MACE-MPA-0 (machine-learned potential) run on InGaB2N4 [Amm2] finished: E_form = -0.2 eV per atom
DFT (r2SCAN) run on trigonal GaAl₂B₃As₆ [P3m1] finished: E_form = -0.1 eV per atom
DFT (r2SCAN) run on trigonal SrZn₂Si₂ [P3̄m1] (remark: doubtful: it includes the strain energy of another functional's geometry) finished: E_form = -0.1 eV per atom
DFT (PBE) run on tetragonal BaCaRu₂O₆ [P4/mmm] finished: E_form = -1.7 eV per atom